Computed values

TaNb9 [P4/mmm]
functional: r2SCAN+D3(BJ)
density of states within about 0.2 eV of the Fermi level: 1.442 states/eV per atom

W<sub>2</sub>Ta<sub>3</sub>Hf<sub>3</sub>C<sub>8</sub> [P2/m, #10]
functional: HSE06
density of states within about 0.4 eV of the Fermi level: 0.234 states/eV per atom
energy of mixing from Ta3WC4 and Hf3WC4 in the R-3m structure: -8.119 meV/atom

CuGd<sub>3</sub>O<sub>6</sub> (110) surface [P-1, #2], slab thickness = 11.8 Å
functional: HSE06
largest spin moment on one atom: 6.920 μB

BaSrGa2Al2 [P4mm]
functional: MGGAC
density of states within about 0.4 eV of the Fermi level: 0.211 states/eV per atom

Ag<sub>2</sub>CuY<sub>3</sub> [P4/mmm, #123]
functional: HSEsol
remark: doubtful
density of states within about 0.4 eV of the Fermi level: 0.555 states/eV per atom

marcasite-type cobalt diselenide (010) surface, slab thickness = 14.3 Å
functional: PBEsol
density of states within about 0.2 eV of the Fermi level: 0.483 states/eV per atom

BiLi<sub>6</sub>KO<sub>6</sub> [R-3m, #166], Si<sub>Bi</sub>, 1/4 substitution
functional: MACE-MPA-0 (machine-learned potential)
substitution energy: -2.62 eV

Cu<sub>2</sub>NiMn (100) surface [I-4m2, #119], slab thickness = 5.4 Å
functional: HSE06
largest spin moment on one atom: 4.402 μB

ordered Mg<sub>0.25</sub>Hg<sub>0.75</sub>Se<sub>0.5</sub>Te<sub>0.5</sub> [Cmm2, #35], S<sub>Se</sub>, 1/8 substitution
functional: PBEsol
substitution energy: -0.02 eV

PdHfSb (010) surface [Pnma, #62], slab thickness = 10.9 Å
functional: MS-PBEl
density of states within about 0.2 eV of the Fermi level: 0.550 states/eV per atom

La<sub>3</sub>Si<sub>2</sub>C<sub>2</sub> (100) surface [I4/mmm, #139], slab thickness = 3.8 Å
functional: r2SCAN+SOC
remark: doubtful: it includes the strain energy of another functional's geometry
surface energy: 1.05 J/m²

CuGd, (110) surface slab, thickness of about 12 Å, with substitution of the outermost Cu by Ag
functional: r2SCAN
net magnetic moment: 3.83 μB per atom